{"formula": "amorphous SiO2 with 4.1 Si-CH3 per nm²", "case": "etch step (*O)3Si(CH3) + HCl(g) → (*O)2SiCl(CH3) + *OH (HCl breaking the Si-O back bond), at the Si that starts bonded to O at 1.61, O at 1.64, O at 1.66 and C at 1.84 Å, whose 1.66 Å bond breaks, 1.45 nm² cell", "xc": "r2SCAN+rVV10", "remark": "one patch of a glass that a learned potential made; one site of one small amorphous model; so low a frequency is only rough", "lower bound on the transition state's imaginary frequency [cm-1]": 67}